Computed values

Within RPA+rSE@PBEsol//r²SCAN+rVV10, HCl adsorbed on Si-CH3-terminated a-SiO2 (4.1 Si-CH3 nm⁻²) (associative (non-dissociative) adsorption at 0.69 nm⁻²) (remark: not checked against measurements; one small patch, and a learned potential made the glass) is found to have an E_ads (negative for stable adsorption) of -0.33 eV. Within rev-vdW-DF2//r²SCAN+rVV10, the etch step *ReO3 + *F → ReO3F(g) (the Re is an adatom, and takes F from the terrace) on Re(0001) whose terrace holds 3.8 F atoms per nm² (1.05 nm² supercell) (remark: not checked against measurements) is found to have an E_rxn to the isolated products of 2.98 eV, a ΔE_rxn with the product adsorbed in its lowest-energy form found of 0.32 eV and a desorption energy of the gas-phase product from its most stable adsorbed configuration found of 2.66 eV. Within r²SCAN+rVV10, a freestanding (112)-oriented tetragonal ZrO2 (P42/nmc) thin film with a thickness of 8 cation layers (indices for (a, b, c) = (3.6, 3.6, 5.2) Å, 5 H2O(ads) per 37 Å² on each side) (remark: not checked against measurements; it may have no barrier to the lower form; only metastable) is found to have a total energy referenced to the bulk monoclinic (P21/c) crystal and isolated H2O molecules at T = 0 K of -181.4 meV per cation and an E − E_min (E_min: lowest energy found for this film) of 55 meV per cation. Within optB88-vdW//rev-vdW-DF2, the reaction HBr* + O* → OH* + Br* on Si-terminated tetragonal MoSi2(112) (remark: the same calculation in rev-vdW-DF2 missed its lab check; the surface itself rearranges; the top lies below the separated reactants or products) is found to have an E_act vs. separately adsorbed reactants of -0.03 eV.